## the gas-phase dissociative electron attachment e⁻ + WO2H(OiPr) → WO2(OiPr)⁻ + H
B2GP-PLYP-D3(BJ)//ωB97X-D3(BJ) results
remark: not checked against measurements
thermochemical threshold energy at 0 K: 1.50 eV

## gas-phase reaction e + Se(CF3) → Se⁺ + CF3 + 2e
r2SCAN-D4//ωB97X-D3(BJ) results
remark: not checked against measurements
thermochemical threshold energy at 0 K: 12.37 eV

## F⁻ + BH⁺ ion-pair channel of gas-phase BHF under electron impact
CCSD(T)//ωB97X-D3(BJ) results
remark: not checked against measurements
thermochemical threshold energy at 0 K: 12.64 eV

## dissociative electron attachment to gas-phase MoF3(NH2) yielding MoF2(NH2)⁻ + F
ωB97M-V//ωB97X-D3(BJ) results
remark: not checked against measurements; a ground state's spin is unsure
thermochemical threshold energy at 0 K: 3.81 eV

## gas-phase DEA reaction InOBr + e⁻ → InBr + O⁻
B2GP-PLYP-D3(BJ)//ωB97X-D3(BJ) results
remark: not checked against measurements
thermochemical threshold energy at 0 K: 0.86 eV

## dissociative electron attachment to gas-phase HfCl2 yielding HfCl⁻ + Cl
r2SCAN-D4//ωB97X-D3(BJ) results
remark: not checked against measurements
thermochemical threshold energy at 0 K: 4.80 eV

## F⁻ + RuOF⁺ ion-pair channel of gas-phase RuOF2 under electron impact
CCSD(T)//ωB97X-D3(BJ) results
remark: not checked against measurements; some of this molecule's thresholds have a large triples correction
thermochemical threshold energy at 0 K: 9.98 eV

## the gas-phase dissociative ionization e⁻ + InFCl2 → InCl2 + F⁺ + 2 e⁻
B2GP-PLYP-D3(BJ)//ωB97X-D3(BJ) results
remark: not checked against measurements
thermochemical threshold energy at 0 K: 21.77 eV